Task: estimate the DFT (r2SCAN) result for hexagonal Pd6SiSb2 (P-62m).
Answer: optical dielectric constant (real part, 633 nm) -1.3 and imaginary permittivity ε″ at 633 nm 28

Task: estimate the DFT (r2SCAN) result for CrCoRuGa (F-43m).
Answer: optical dielectric constant (real part, 633 nm) 12 and imaginary permittivity ε″ at 633 nm 31

Task: estimate the DFT (r2SCAN) result for tetragonal La2CaSiN (P4/mmm).
Answer: optical dielectric constant (real part, 633 nm) 8.1 and imaginary permittivity ε″ at 633 nm 11

Task: estimate the DFT (r2SCAN) result for rhombohedral Sc3MgY3S8 (R-3m).
Answer: optical dielectric constant (real part, 633 nm) -0.90 and imaginary permittivity ε″ at 633 nm 1.8

Q: What does DFT (r2SCAN) give for orthorhombic WTaTi2 (Imma)?
A: The optical dielectric constant (real part, 633 nm) is -1.9 and the imaginary permittivity ε″ at 633 nm is 18.

Task: estimate the DFT (r2SCAN) result for orthorhombic Ag2RhCa3 (Cmmm).
Answer: optical dielectric constant (real part, 633 nm) -11 and imaginary permittivity ε″ at 633 nm 9.3

Task: estimate the DFT (r2SCAN) result for orthorhombic RhMgSb (Pnma).
Answer: optical dielectric constant (real part, 633 nm) 2.6 and imaginary permittivity ε″ at 633 nm 11

Q: What does r2SCAN+rVV10 give for rhombohedral CuIrSr2 (R3m)?
A: The optical dielectric constant (real part, 633 nm) is 1.1 and the imaginary permittivity ε″ at 633 nm is 11.

Task: estimate the DFT (r2SCAN) result for tetragonal Ga2InAg9 (P4/mmm).
Answer: optical dielectric constant (real part, 633 nm) -22 and imaginary permittivity ε″ at 633 nm 6.2

Q: What does DFT (r2SCAN) give for tetragonal Al8Au4BaGe (P4mm)?
A: The optical dielectric constant (real part, 633 nm) is 1.4 and the imaginary permittivity ε″ at 633 nm is 9.7.

Task: estimate the DFT (r2SCAN) result for orthorhombic ZnRhDy (Pnma).
Answer: optical dielectric constant (real part, 633 nm) -1.4 and imaginary permittivity ε″ at 633 nm 23

Task: estimate the DFT (r2SCAN) result for rhombohedral NiLa2Si (R3m).
Answer: optical dielectric constant (real part, 633 nm) 3.9 and imaginary permittivity ε″ at 633 nm 16